Compound & Symmetry & Functional & Formation energy from the elements [eV per atom] \\
\hline
YMg2Au & F-43m & r2SCAN meta-GGA & -0.5 \\
GeHgSe4Sr & Ama2, No. 40 & r2SCAN+rVV10 & -0.9 \\
C6H14ClNO3Zn & P-1 & r2SCAN+rVV10 & -0.5 \\
Al2LaScZn2 & P-3m1, No. 164 & r2SCAN meta-GGA & -0.5 \\
ZnBe2Cl6 & C2/c & r2SCAN meta-GGA & -1.5 \\
BiC2GeSc4 & P-6m2, No. 187 & r2SCAN meta-GGA & -0.8 \\
FeNi6Ga & P4/mmm & r2SCAN meta-GGA & -0.2 \\
CsNpSe2 & P63/mmc, No. 194 & r2SCAN+rVV10 & -1.8 \\
CrF8Pb2Sr & P-1, No. 2 & r2SCAN+U & -3.0 \\
BiMg2CrO6 & Cmcm & r2SCAN+U & -2.2 \\
Br3Cl3GdK3 & R3, No. 146 & r2SCAN+rVV10 & -2.2 \\
Tl2TeOF4 & Cmcm & r2SCAN+rVV10 & -1.9 \\
CH6Br3CaN3 & Pnma, No. 62 & r2SCAN+rVV10 & -0.8 \\
Br8FPa2 & Immm, No. 71 & r2SCAN+rVV10 & -1.8 \\
AlAu2Ga & R3m, No. 160 & r2SCAN meta-GGA & -0.2 \\
SrIn2Si2O8 & P21/c & r2SCAN meta-GGA & -2.6 \\
HfLi3S8Sc3 & R-3m, No. 166 & r2SCAN meta-GGA & -2.0 \\
IrLa2Si & P21/m, No. 11 & r2SCAN meta-GGA & -0.8 \\
AgCsF6Ge & P312, No. 149 & r2SCAN meta-GGA & -2.5 \\
N8Sc5Zr3 & R-3m, No. 166 & r2SCAN meta-GGA & -2.1 \\
AuScSr & P4/nmm, No. 129 & r2SCAN meta-GGA & -0.6 \\
BaGa3Rh2 & Cmcm, No. 63 & r2SCAN meta-GGA & -0.7 \\
Al2Co3W & P4/mmm, No. 123 & r2SCAN meta-GGA & -0.3 \\
AgMn2Pt9 & P4/mmm, No. 123 & r2SCAN meta-GGA & -0.3 \\